DFT results

Ni3C (R-3c); r2SCAN; lattice constant a: 4.551 Å; lattice constant c: 12.82 Å; density: 8.149 g/cm³; mean distance to the nearest neighbour: 1.867 Å; vs measured: a = 4.553, c = 12.92 Å (rhombohedral, hexagonal axes); Ni3C (trigonal, R-3c): density = 7.957 g/cm³
InAlPSb (P2221); r2SCAN; formation energy: -0.34 eV per atom
HfTiAsP (P-6m2); PBEsol; formation energy: -1.23 eV per atom
Au5In (C2/m); r2SCAN; calculated band gap: 0.00 eV
TiAg2Al (Fm-3m); r2SCAN; lowest optical phonon at the zone centre (negative if imaginary): 113.8 cm⁻¹
ZrV2B2 (I4/mmm); LDA+SOC; density of states within about 0.2 eV of the Fermi level: 0.526 states/eV per atom
TiTaSi (I4/mmm); r2SCAN; lattice constant a: 3.760 Å; lattice constant c: 14.03 Å; density: 8.602 g/cm³; mean distance to the nearest neighbour: 2.609 Å; mean distance from Ti to its 5 nearest neighbours: 2.680 Å
HfPt2SSe5 (P3m1); r²SCAN+D3(BJ) (remark: without LO-TO splitting); highest zone-center phonon: 318 cm⁻¹